DFT results

crystal  space group  case  method  remark  result
amorphous In-Ga-Zn oxide (In:Ga:Zn = 5:1:3)  -  O atom (neighbours In at 2.09 Å (which has 5 O), In at 2.11 Å (5 O), In at 2.15 Å (5 O); 1.93 Å from the defect) at an O vacancy (charge +2; the missing O was bonded to 4 In; nearest metals In at 2.1 Å, In at 2.4 Å, In at 2.5 Å, In at 2.6 Å and Zn at 3.7 Å), 1 eV broadening, energy scale calibrated to ZnO's measured peak  LAK with a full core hole on r²SCAN geometries  such values missed their lab check; a learned potential made the glass  onset of the O K-edge absorption (where the cross-section reaches 0.25 Mb) 530.99 eV; centroid of the O K-edge absorption (over 528 to 548 eV) 538.17 eV; peak energy of the O K-edge absorption (1st of 3 peaks) 532.8 eV; peak energy of the O K-edge absorption (2nd of 3 peaks) 536.2 eV; peak energy of the O K-edge absorption (3rd of 3 peaks) 540.7 eV
copper interstitial in amorphous Zr<sub>2</sub>Al<sub>2</sub>O<sub>7</sub>  -  +1 charge state, average over supercells  r²SCAN  a learned potential made the glass  Bader charge of Cu (at the start of migration) 0.72 e; net spin moment (at the start of migration) 0 μB; distance from Cu to its nearest atom (at the start of migration) 1.87 Å; strain energy of the glass (at the start of migration) 0.78 eV
α-Al<sub>2</sub>O<sub>3</sub> (0001) (hydroxylated, bridging OH: 15.3 nm⁻²)  -  C atom (in C4H12NSi; bonded to 3 H and C; one of 2 alike) of the adsorbed product of the step O-H* + SiH2(NEt2)2 → O-SiH2(NEt2)* + HNEt2, adsorbed at a surface density of 0.73 × 10¹⁴ per cm²  PBEsol ΔSCF on r²SCAN+rVV10 geometries  not checked against measurements; the product may have lower forms  core-level C 1s binding-energy shift (relative to C bonded to 3 H and C in gaseous SiH2(NEt2)2) -0.85 eV
gaseous WFCl⁻  -  quartet, anion of: chlorofluorotungsten  ωB97X-D3(BJ)  a ground state's spin is unsure  Hirshfeld charge on the W atom -0.28 e; Hirshfeld charge on the F atom -0.33 e; Hirshfeld charge on the Cl atom -0.39 e; Hirshfeld spin population on the W atom 2.85; Hirshfeld spin population on the F atom 0.06; Hirshfeld spin population on the Cl atom 0.09
reaction CF<sub>3</sub>CH<sub>2</sub>CHF<sub>2</sub>(g) + e⁻ → CF<sub>3</sub>CH<sub>2</sub>CHF⁺(g) + F(g) + 2e⁻  -  parent molecule: 1,1,1,3,3-pentafluoropropane  ωB97M-V//ωB97X-D3(BJ)  -  thermochemical threshold energy at 0 K 13.50 eV
amorphous SiOCN with 11 at.% H (Si<sub>40</sub>O<sub>40</sub>N<sub>18</sub>C<sub>10</sub>H<sub>14</sub> model)  -  reaction Si-O + HF → Si-F + H-O of one molecule with one Si-O bond, one typical site, d(Si–O) = 1.63 Å, ∠Si–O–Si = 126°, attacked Si coordination 2 O + 1 N + 1 C, leaving O coordination 2 Si  rev-vdW-DF2 on r²SCAN+rVV10 geometries  barely checked against measurements; the glass is a bond-switching model; probably about 0.2 eV too low, to judge by coupled cluster on molecules; the attacked bond doesn't fully break  transition-state energy (relative to the free gas and the empty glass) 1.18 eV; activation barrier (from the molecule's lowest state beside the bond) 1.90 eV
amorphous SiO<sub>2</sub> with 4.1 OH/nm²  -  reaction [C4H6O2]H* + RuO4 → [C4H6O2]ORuO2(OH)* at a full inhibitor layer of butanoic acid (bound by nPrCOOH + OH* → C4H7O2* + H2O; 3.4 per nm²), supercell area of 1.45 nm²  r²SCAN+rVV10  one patch of a glass that a learned potential made; the slab has a lower form  reacting H-O distance at the transition state 1.15 Å; reacting C-O distance at the transition state 2.47 Å; reacting C-H distance at the transition state 1.43 Å
β-gallium(III) oxide  -  Re<sub>Ga</sub>, lowest-energy configuration for each charge state  DD-r²SCAN  the supercell may bias an open shell's anisotropy; not checked against measurements  slope of the formation energy with tensile biaxial strain in the (001) plane (charge +3, Fermi level at the valence band top) -52 meV/%; slope of the formation energy with tensile strain under uniaxial stress along [100] (charge +3, Fermi level at the valence band top) 37 meV/%
amorphous HfO<sub>2</sub> with 6.7 OH/nm²  -  tris(dimethylamino)(methyl)silane adsorbed, supercell area of 1.19 nm²  transition-state theory on HSE06-D3(BJ)//r²SCAN+rVV10  not checked against measurements; one patch of a glass that a learned potential made  Arrhenius activation energy of molecular desorption (250 °C) 1.23 eV; log10 of the rate constant of molecular desorption in s⁻¹ (150 °C) 5.1; log10 of the rate constant of molecular desorption in s⁻¹ (250 °C) 7.9; log10 of the rate constant of molecular desorption in s⁻¹ (350 °C) 9.8; log10 of the rate constant of molecular desorption in s⁻¹ (450 °C) 11.2
perovskite SrTiO3 with 3 Y for Sr and 3 Al for Ti in 8 formula units  -  one quasi-random cell, stress-free, space group P1, pseudocubic axes a ≤ b ≤ c  r²SCAN+rVV10  not checked against measurements  lattice constant a 3.811 Å; lattice constant b 3.812 Å; lattice constant c 3.827 Å; volume per formula unit 55.60 Å³; mean bond angle at the anions that join octahedra 161.7 degrees; largest deviation of a cell angle from 90° 0.1 degrees
gaseous gallium triiodide (GaI3)  -  Ga atom (bonded to 3 I), free molecule  HSE06 ΔSCF on r²SCAN+rVV10 geometries  its lab check passed, but lacked some of these elements  core-level Ga 2p3/2 binding-energy shift (relative to Ga bonded to 3 C in gaseous GaMe3) 2.12 eV
isolated neutral Al–Te diatomic system  -  energies in the center-of-mass system, collision at zero impact parameter, lowest state found  scalar-relativistic CCSD(T)  not checked against measurements  distance of closest approach (at 1 eV) 1.842 Å; distance of closest approach (at 3 eV) 1.760 Å; distance of closest approach (at 10 eV) 1.585 Å; distance of closest approach (at 30 eV) 1.339 Å; distance of closest approach (at 100 eV) 1.032 Å; distance of closest approach (at 300 eV) 0.790 Å
zinc-blende gallium antimonide  #216  Co<sub>Ga</sub>, chemical potentials referenced to the elemental phases  HSE  an unsure finite-size correction; a hybrid suits this metal reservoir poorly; not checked against measurements  formation energy with Fermi level in mid gap 0.54 eV; most stable charge with Fermi level in mid gap -1 e; formation energy with Fermi level at valence band top (charge 0) 0.92 eV; formation energy with Fermi level at valence band top (charge -1) 0.98 eV
amorphous In-Ga oxide (In:Ga = 3:1)  -  Ga atom (with a share of the trapped electrons; neighbours O at 1.83, 1.91 and 1.93 Å; nearest metal In at 2.75 Å; 2.83 Å from the defect) at interstitial H (charge -1; as a hydroxyl; nearest metals In at 2.6 Å, Ga at 2.8 Å, Ga at 2.8 Å, In at 2.9 Å and Ga at 3.0 Å)  HSE06 on r²SCAN geometries  such values missed their lab check; a learned potential made the glass; it may ionize in a larger cell; metals trap two of the electrons, and in HSE06 such forms are almost never as stable as charge +1; the sign means little, as η is near 1  quadrupole coupling C_Q of ⁷¹Ga -14.3 MHz; field-gradient asymmetry η 0.92
one Mg atom on free-standing monolayer 1T-TiS2 with one S vacancy in the upper face  -  where it lands from above  r²SCAN+rVV10  -  Bader charge of Mg 1.29 e; Hirshfeld moment of Mg 0.18 μB; net spin moment 1.98 μB; shortest Mg-S distance 2.43 Å; shortest Mg-Ti distance 2.99 Å
gaseous Rh(SiH3)(CO)2  -  name: dicarbonyl(silyl)rhodium  ωB97M-V without VV10//ωB97X-D3(BJ)  not checked against measurements  mean static electronic polarizability 14.4 Å³
Cl adsorbed on clean InP(110), coverage 8.2 nm⁻²  -  removal of one surface atom as InCl(g), cell area 1.47 nm²  RPBE//r²SCAN+rVV10  not checked against measurements; a rebuilt layer, which a real surface needn't reach; an upper bound  removal energy (at the easiest site found, with any ligands taken from the surface) 0.51 eV
one F atom replacing one O atom in amorphous In-Ga-Zn oxide (In:Ga:Zn atomic ratio 3:1:1)  -  O site originally coordinated by three Zn (1.96, 2.06, 2.14 Å) and one In (2.08 Å)  DD-PBE0  a learned potential made the glass; not checked against measurements; one site in one model  reaction energy of filling the O vacancy (negative if favourable) (from ½F2, charge 0 when empty and +1 when filled, Fermi level at the conduction band minimum) -4.12 eV; reaction energy of filling the O vacancy (negative if favourable) (from ½F2, charge +2 when empty and +1 when filled, Fermi level at the conduction band minimum) -4.68 eV
gas-phase reaction TiH(NMe2)3 → Ti(NMe2)3 + H  -  -  a collision-limit estimate on r²SCAN-D4//PBE0-D3(BJ)  not checked against measurements  log10 of an upper bound on the high-pressure rate constant in s⁻¹ (200 °C) -15.3; log10 of an upper bound on the high-pressure rate constant in s⁻¹ (300 °C) -9.8; log10 of an upper bound on the high-pressure rate constant in s⁻¹ (400 °C) -5.8
the gas-phase ligand exchange Pt(acac)2 + Si2H6 → PtH(acac) + CH3C(O)CHC(CH3)OSiH2SiH3  -  acac: acetylacetonate  r²SCAN-D4//ωB97X-D3(BJ)  not checked against measurements  transition-state enthalpy at 298 K (relative to the separated reactants, singlet path, step 2 of 2) 32.4 kJ/mol
amorphous GaZnO_x (Ga/Zn = 1/5)  -  O atom (bonded to 4 Zn; 3.03 Å from the defect) at an O vacancy (charge +2; the missing O was bonded to 4 Zn; nearest metals Zn at 2.4 Å, Zn at 2.5 Å, Zn at 2.5 Å, Zn at 2.7 Å and Zn at 3.6 Å)  r²SCAN  not checked against measurements; a learned potential made the glass; without the cell's charged background, about 0.2 eV higher per unit of positive charge; with the core hole its sign may differ  initial-state O 1s binding-energy shift (relative to its element's mean in the defect-free film) 0.66 eV; initial-state O 1s binding-energy shift (relative to the same atom without the defect) 0.49 eV
polar Pca2₁ HfO<sub>2</sub> containing Ca on 3.12% of cation sites together with compensating O-site vacancies on 1.56% of O sites  -  +3% biaxial strain relative to the polar phase's (001) plane, lowest-energy orientation for this phase, one Hf<sub>31</sub>CaO<sub>63</sub> SQS cell  r²SCAN+rVV10  -  mean Bader charge of Ca 1.59 e; mean Bader charge of Hf 2.73 e; mean Bader charge of O -1.37 e
polar orthorhombic (Pca21) ZrO<sub>2</sub> with Ti on 3.12% of the cation sites  -  zero external stress, single Zr<sub>31</sub>TiO<sub>64</sub> SQS cell, concerted ferroelectric switching by O migration across the cation layers via Pbcm  r²SCAN+rVV10  not checked against measurements  switching barrier 122.9 meV per formula unit; energy of the reversed state relative to the start, with the dopants left in place 0.1 meV per formula unit; spontaneous polarization (half the charge switched along c) 67.3 μC/cm²
two H trapped at one O vacancy in amorphous In–Ga–O with an In:Ga cation ratio of 2:1  -  site-averaged  HISS  a learned potential made the glass; not checked against measurements; in r2SCAN it would probably ionise first at most sites  lowest single-hop barrier (charge 0, H moves among the metals) 0.98 eV
CH<sub>2</sub>CH<sub>2</sub>OH(ads) → CH<sub>2</sub>CHOH(ads) + H(ads) on the Co(0001) surface  -  -  RPBE//rev-vdW-DF2  -  activation barrier from the adsorbed reactant 0.58 eV
arsenic selenide  #12  Ti<sub>i</sub>  HSE  a lower state may be missing; the guest may have taken a host atom's site; this method missed its lab check on levels  zero phonon line (hole capture at charge +2) 0.60 eV
surface reaction Ta(CH<sub>3</sub>)<sub>3</sub>Cl<sub>2</sub>_ads + H_ads → Ta(CH<sub>3</sub>)<sub>3</sub>Cl_ads + HCl_ads on Si-terminated TaSi<sub>2</sub>(10-12)  -  -  optB88-vdW//rev-vdW-DF2  this method puts whole depositions too far uphill  reaction energy (each species adsorbed separately) 1.30 eV
hydrogenated amorphous silicon carbide (SiC:H) with 42% H (modelled as Si40C44H60)  -  reaction Si-H + HF → Si-F + H2 of one molecule with one Si-H bond, at one 1.51 Å bond picked as typical, with the attacked Si bonded to 1 H and 3 C, and the leaving H to 1 Si  transition-state theory on r²SCAN+rVV10  not checked against measurements; the glass is a bond-switching model; no tunnelling or back reaction  log10 of the prefactor in s⁻¹ (including the zero-point term, 25 °C) 13.1; log10 of the rate constant in s⁻¹ (once the molecule is beside the bond, 400 °C) 0.4; log10 of the rate per bond in s⁻¹ (in equilibrium with the gas at 1 bar, 400 °C) -3.4; log10 of the prefactor in s⁻¹ (including the zero-point term, 400 °C) 12.4; log10 of the rate constant in s⁻¹ (once the molecule is beside the bond, 900 °C) 5.3; log10 of the rate per bond in s⁻¹ (in equilibrium with the gas at 1 bar, 900 °C) 0.5
the gas-phase ion-pair formation e⁻ + SnEt4 → SnEt3⁺ + C2H5⁻ + e⁻  -  -  PBE0-D3(BJ)//ωB97X-D3(BJ)  not checked against measurements  thermochemical threshold energy at 0 K 9.11 eV
β-Si<sub>3</sub>N<sub>4</sub>(0001) slab carrying 6.0 OH and 6.0 NH surface groups per nm²  -  reaction N-H* + Hf(NMe2)4 → N-Hf(NMe2)3* + HNMe2 (Hf(NMe2)4 = tetrakis(dimethylamido)hafnium) at a full inhibitor layer of (dimethylamino)trimethylsilane (bound by SiMe3(NMe2) + H* → SiC3H9* + C2H7N; 2.0 per nm²), less one molecule per cell,, supercell area of 1.50 nm²  r²SCAN+rVV10  an unconfirmed saddle; other bonds change too; the slab has a lower form  reacting H-N distance at the transition state (shorter of two) 1.30 Å; reacting H-N distance at the transition state (longer of two) 1.39 Å; reacting Hf-N distance at the transition state (shorter of two) 2.23 Å; reacting Hf-N distance at the transition state (longer of two) 3.83 Å
the reaction IrCl(CO)3* → Ir(CO)3* + Cl* on Si-terminated IrSi(011) (axes b < a < c)  -  -  rev-vdW-DF2  this method missed its lab check; it probably has a faster way to split  activation barrier from the adsorbed reactant 0.30 eV; energy of the transition state relative to the gas-phase reactant -2.67 eV
IGZO  #10  N<sub>O</sub>, Ga and Zn ordered in rows, charge 0, spin 1/2, on the O site with 2 Ga and 2 Zn at a mean 2.03 Å, about Cs symmetry, nucleus: Ga with 4 O at 1.87 to 2.20 Å and 1 N at 1.92 Å, 1.92 Å from the atom with the most spin, mean of 2 alike  r²SCAN on HSE06 geometries  -  net spin on the atom (in its Voronoi cell) -0.009 electrons